Simulation summary

Task: estimate the ωB97M-V/SMD//B3LYP-D4 with no outer waters result for the aqueous half-reaction [SeO4]²⁻ + 2 H⁺ + 2 e⁻ ⇌ [SeO3]²⁻ + H2O (remark: this method missed its lab check; the method's mean absolute error on like measurements is 0.49 V).
Answer: standard reduction potential E° versus the standard hydrogen electrode 0.61 V

Q: What does LC-ωPBE-D3(BJ)/SMD//B3LYP-D4 with no outer waters and a literature proton hydration energy give for the aqueous half-reaction [Cu(C2F3O2)(H2O)5]⁺ + e⁻ ⇌ [Cu(C2F3O2)(H2O)3] + 2 H2O (ligand, in any protonation state: trifluoroacetate) (remark: the same calculation in ωB97M-V/SMD missed its lab check; the method's mean absolute error on like measurements is 0.44 V)?
A: The standard reduction potential E° versus the standard hydrogen electrode is 0.58 V.

Task: estimate the r²SCAN-D4/SMD//B3LYP-D4 with 12 explicit outer waters result for the aqueous half-reaction [MoCl(OH)3(H2O)2] + e⁻ ⇌ [MoCl(OH)3(H2O)2]⁻ (remark: the method's mean absolute error on like measurements is 0.30 V).
Answer: standard reduction potential E° versus the standard hydrogen electrode -0.63 V

Q: What does ωB97M-V/SMD//B3LYP-D4 with 12 explicit outer waters give for the aqueous half-reaction [Co(C2H7NO)(H2O)4]³⁺ + e⁻ ⇌ [Co(C2H7NO)(H2O)4]²⁺ (ligand, in any protonation state: ethanolamine) (remark: the method's mean absolute error on like measurements is 0.19 V)?
A: The standard reduction potential E° versus the standard hydrogen electrode is 1.43 V.

Q: What does LC-ωPBE-D3(BJ)/SMD//B3LYP-D4 with no outer waters and a literature proton hydration energy give for the aqueous half-reaction [FeF4(H2O)2]⁻ + e⁻ ⇌ [FeF4]²⁻ + 2 H2O (remark: the same calculation in ωB97M-V/SMD missed its lab check; the method's mean absolute error on like measurements is 0.44 V)?
A: The standard reduction potential E° versus the standard hydrogen electrode is -0.13 V.

Task: estimate the ωB97M-V/SMD//B3LYP-D4 with 12 explicit outer waters plus a DLPNO-CCSD(T) correction found without them result for the cathodic reaction of [SbCl2(OH)4]⁻ with 2 H⁺ and 2 e⁻ to give [SbCl2(OH)2]⁻ and 2 H2O in aqueous media (remark: the method's mean absolute error on like measurements is 0.09 V).
Answer: standard reduction potential E° versus the standard hydrogen electrode 0.63 V

Q: What does r²SCAN-D4/SMD//B3LYP-D4 with 12 explicit outer waters give for the aqueous half-reaction [Ce(OH)(H2O)7]³⁺ + H2O + e⁻ ⇌ [Ce(OH)(H2O)8]²⁺ (remark: the method's mean absolute error on like measurements is 0.30 V; Ce's f orbital was held fixed, which can move it by several kJ/mol)?
A: The standard reduction potential E° versus the standard hydrogen electrode is 0.73 V.

Task: estimate the LC-ωPBE-D3(BJ)/SMD//B3LYP-D4 with no outer waters and a literature proton hydration energy result for the aqueous half-reaction [Fe(NH3)2(H2O)4]³⁺ + e⁻ ⇌ [Fe(NH3)2(H2O)4]²⁺ (remark: the same calculation in ωB97M-V/SMD missed its lab check; the method's mean absolute error on like measurements is 0.44 V).
Answer: standard reduction potential E° versus the standard hydrogen electrode 1.60 V

Q: What does ωB97M-V/SMD//B3LYP-D4 with no outer waters and a literature proton hydration energy give for the aqueous half-reaction [Fe(CN)6]³⁻ + e⁻ ⇌ [Fe(CN)6]⁴⁻ (ligand, in any protonation state: cyanide) (remark: this method missed its lab check; the method's mean absolute error on like measurements is 0.49 V; a species' energy may be somewhat high, as it was relaxed in another filling of its open shell)?
A: The standard reduction potential E° versus the standard hydrogen electrode is 0.02 V.

Q: What does r²SCAN-D4/SMD//B3LYP-D4 with no outer waters give for the aqueous half-reaction [MoO3F(OH)]²⁻ + H2O + H⁺ + e⁻ ⇌ [MoOF(OH)4]²⁻ (remark: the same calculation in ωB97M-V/SMD missed its lab check; the method's mean absolute error on like measurements is 0.26 V)?
A: The standard reduction potential E° versus the standard hydrogen electrode is -0.68 V.

Task: estimate the ωB97M-V/C-PCM//B3LYP-D4 with no outer waters result for the 1e⁻/1H⁺ reduction of [MoO(OH)2(H2O)3]⁺(aq) to [Mo(OH)3(H2O)3]⁺(aq) (remark: the same calculation in ωB97M-V/SMD missed its lab check).
Answer: standard reduction potential E° versus the standard hydrogen electrode -0.09 V

Q: What does ωB97M-V/SMD//B3LYP-D4 with 12 explicit outer waters give for the 1e⁻/1H⁺ reduction of [Ir(OH)3(H2O)3]⁺(aq) to [Ir(OH)2(H2O)4]⁺(aq) (remark: the method's mean absolute error on like measurements is 0.19 V)?
A: The standard reduction potential E° versus the standard hydrogen electrode is 1.14 V.

Task: estimate the ωB97M-V/SMD//B3LYP-D4 with 12 explicit outer waters result for the aqueous half-reaction [SnF(H2O)5]³⁺ + 2 e⁻ ⇌ [SnF(H2O)3]⁺ + 2 H2O (remark: the method's mean absolute error on like measurements is 0.19 V).
Answer: standard reduction potential E° versus the standard hydrogen electrode 0.29 V

Task: estimate the ωB97M-V/C-PCM//B3LYP-D4 with no outer waters and a literature proton hydration energy result for the aqueous half-reaction [Ru(OH)4(H2O)2] + e⁻ ⇌ [Ru(OH)4(H2O)2]⁻ (remark: the same calculation in ωB97M-V/SMD missed its lab check).
Answer: standard reduction potential E° versus the standard hydrogen electrode -0.07 V

Q: What does PBE0-D3(BJ)/SMD//B3LYP-D4 with no outer waters and a literature proton hydration energy give for the aqueous half-reaction [Cu(S2O3)(H2O)3] + e⁻ ⇌ [Cu(S2O3)(H2O)3]⁻ (ligand, in any protonation state: thiosulfate) (remark: the same calculation in ωB97M-V/SMD missed its lab check; the method's mean absolute error on like measurements is 0.38 V)?
A: The standard reduction potential E° versus the standard hydrogen electrode is 0.34 V.

Task: estimate the PBE0-D3(BJ)/SMD//B3LYP-D4 with 12 explicit outer waters result for the aqueous half-reaction [Cu(OH)3(H2O)] + H2O + H⁺ + e⁻ ⇌ [Cu(OH)2(H2O)3] (remark: the method's mean absolute error on like measurements is 0.19 V).
Answer: standard reduction potential E° versus the standard hydrogen electrode 2.17 V

Q: What does r²SCAN-D4/SMD//B3LYP-D4 with 12 explicit outer waters give for the aqueous half-reaction [Ru(OH)(H2O)5]²⁺ + H⁺ + e⁻ ⇌ [Ru(H2O)6]²⁺ (remark: the method's mean absolute error on like measurements is 0.30 V; a structure keeps a stray imaginary mode)?
A: The standard reduction potential E° versus the standard hydrogen electrode is -0.36 V.

Task: estimate the LC-ωPBE-D3(BJ)/SMD//B3LYP-D4 with no outer waters and a literature proton hydration energy result for the aqueous half-reaction [SnCl4(H2O)2] + 2 e⁻ ⇌ [SnCl4]²⁻ + 2 H2O (remark: the same calculation in ωB97M-V/SMD missed its lab check; the method's mean absolute error on like measurements is 0.44 V).
Answer: standard reduction potential E° versus the standard hydrogen electrode -0.02 V

Q: What does ωB97M-V/C-PCM//B3LYP-D4 with no outer waters and a literature proton hydration energy give for the aqueous half-reaction [Cu(OH)(H2O)5]⁺ + e⁻ ⇌ [Cu(OH)(H2O)] + 4 H2O (remark: the same calculation in ωB97M-V/SMD missed its lab check)?
A: The standard reduction potential E° versus the standard hydrogen electrode is 0.58 V.

Q: What does PBE0-D3(BJ)/SMD//B3LYP-D4 with 12 explicit outer waters give for the aqueous half-reaction [Co(HO2)(H2O)5]²⁺ + e⁻ ⇌ [Co(HO2)(H2O)5]⁺ (ligand, in any protonation state: peroxide) (remark: the method's mean absolute error on like measurements is 0.19 V; a ligand is largely a radical, so the oxidation state is only formal)?
A: The standard reduction potential E° versus the standard hydrogen electrode is 1.09 V.

Task: estimate the PBE0-D3(BJ)/SMD//B3LYP-D4 with no outer waters and a literature proton hydration energy result for the aqueous half-reaction [Cr(OH)(H2O)5]²⁺ + e⁻ ⇌ [Cr(OH)(H2O)4]⁺ + H2O (remark: the same calculation in ωB97M-V/SMD missed its lab check; the method's mean absolute error on like measurements is 0.38 V).
Answer: standard reduction potential E° versus the standard hydrogen electrode -0.22 V

Task: estimate the r²SCAN-D4/SMD//B3LYP-D4 with 12 explicit outer waters result for the one-electron reduction of [Ru(OH)3(H2O)3]⁺ to [Ru(OH)3(H2O)3] in aqueous solution (remark: the method's mean absolute error on like measurements is 0.30 V).
Answer: standard reduction potential E° versus the standard hydrogen electrode 0.06 V

Task: estimate the r²SCAN-D4/SMD//B3LYP-D4 with no outer waters and a literature proton hydration energy result for the aqueous half-reaction [MoO2F3(H2O)]⁻ + e⁻ ⇌ [MoOF3(OH)2]²⁻ (remark: the same calculation in ωB97M-V/SMD missed its lab check; the method's mean absolute error on like measurements is 0.26 V).
Answer: standard reduction potential E° versus the standard hydrogen electrode -0.85 V

Task: estimate the PBE0-D3(BJ)/SMD//B3LYP-D4 with 12 explicit outer waters result for the aqueous half-reaction [Cu(OH)3(H2O)] + H2O + e⁻ ⇌ [Cu(OH)3(H2O)2]⁻ (remark: the method's mean absolute error on like measurements is 0.19 V).
Answer: standard reduction potential E° versus the standard hydrogen electrode 1.67 V

Task: estimate the PBE0-D3(BJ)/SMD//B3LYP-D4 with no outer waters and a literature proton hydration energy result for the aqueous half-reaction [MoOF5]⁻ + e⁻ ⇌ [MoOF5]²⁻ (remark: the same calculation in ωB97M-V/SMD missed its lab check; the method's mean absolute error on like measurements is 0.38 V).
Answer: standard reduction potential E° versus the standard hydrogen electrode 0.52 V

Q: What does r²SCAN-D4/SMD//B3LYP-D4 with no outer waters give for the aqueous half-reaction [VO2Cl2]⁻ + H2O + H⁺ + e⁻ ⇌ [VOCl2(OH)(H2O)]⁻ (remark: the same calculation in ωB97M-V/SMD missed its lab check; the method's mean absolute error on like measurements is 0.26 V)?
A: The standard reduction potential E° versus the standard hydrogen electrode is 0.15 V.

Task: estimate the LC-ωPBE-D3(BJ)/SMD//B3LYP-D4 with no outer waters and a literature proton hydration energy result for the aqueous half-reaction [Cu(SO4)(H2O)5] + e⁻ ⇌ [Cu(SO4)(H2O)3]⁻ + 2 H2O (ligand, in any protonation state: sulfate) (remark: the same calculation in ωB97M-V/SMD missed its lab check; the method's mean absolute error on like measurements is 0.44 V).
Answer: standard reduction potential E° versus the standard hydrogen electrode 0.50 V

Task: estimate the PBE0-D3(BJ)/SMD//B3LYP-D4 with no outer waters and a literature proton hydration energy result for the aqueous half-reaction [Co(H2PO4)(H2O)5]²⁺ + e⁻ ⇌ [Co(H2PO4)(H2O)5]⁺ (ligand, in any protonation state: phosphate) (remark: the same calculation in ωB97M-V/SMD missed its lab check; the method's mean absolute error on like measurements is 0.38 V).
Answer: standard reduction potential E° versus the standard hydrogen electrode 2.47 V

Q: What does PBE0-D3(BJ)/SMD//B3LYP-D4 with 12 explicit outer waters give for the one-electron reduction of [Co(C2H6O7P2)(H2O)4]⁺ to [Co(C2H6O7P2)(H2O)4] in aqueous solution (ligand, in any protonation state: 1-hydroxyethane-1,1-diphosphonate) (remark: the method's mean absolute error on like measurements is 0.19 V)?
A: The standard reduction potential E° versus the standard hydrogen electrode is 2.06 V.

Task: estimate the PBE0-D3(BJ)/SMD//B3LYP-D4 with no outer waters and a literature proton hydration energy result for the aqueous half-reaction [Fe(C2H3N3)(H2O)5]³⁺ + e⁻ ⇌ [Fe(C2H3N3)(H2O)5]²⁺ (ligand, in any protonation state: 1,2,4-triazole) (remark: the same calculation in ωB97M-V/SMD missed its lab check; the method's mean absolute error on like measurements is 0.38 V).
Answer: standard reduction potential E° versus the standard hydrogen electrode 1.65 V

Q: What does ωB97M-V/SMD//B3LYP-D4 with no outer waters give for the aqueous half-reaction [MoCl(OH)3(H2O)2] + H⁺ + e⁻ ⇌ [MoCl(OH)2(H2O)3] (remark: this method missed its lab check; the method's mean absolute error on like measurements is 0.49 V)?
A: The standard reduction potential E° versus the standard hydrogen electrode is -0.26 V.

Task: estimate the r²SCAN-D4/SMD//B3LYP-D4 with 12 explicit outer waters result for the aqueous half-reaction [MoO2Cl(OH)(H2O)2] + H⁺ + e⁻ ⇌ [MoOCl(OH)2(H2O)2] (remark: the method's mean absolute error on like measurements is 0.30 V).
Answer: standard reduction potential E° versus the standard hydrogen electrode -0.13 V